crystal; symmetry; case; theory; result
TaTi2VSi4; Pmmm, orthorhombic; -; PBE; "cell length a 3.526 Å; b-axis length 4.428 Å; c-axis lattice parameter 7.472 Å; calculated density 6.263 g/cm^3; average nearest-neighbor distance 2.549 Å; shortest Si–neighbor distance in the first coordination shell 2.524 Å"
SrCa3Zn2N4; Amm2, orthorhombic; +1.5% biaxial strain in the (001) plane; r2SCAN; "cell length a 5.250 Å; b-axis length 5.259 Å; c-axis lattice parameter 12.54 Å; calculated density 3.785 g/cm^3; average nearest-neighbor distance 2.060 Å; shortest Sr–neighbor distance in the first coordination shell 2.502 Å"
Dy9Ni2As4; P4/mbm, tetragonal; -; PBE; "cell length a 13.23 Å; c-axis lattice parameter 3.997 Å"
GdNi8P5; Pmmn, orthorhombic; -; PBE+U; "cell length a 3.606 Å; b-axis length 10.43 Å; c-axis lattice parameter 9.343 Å"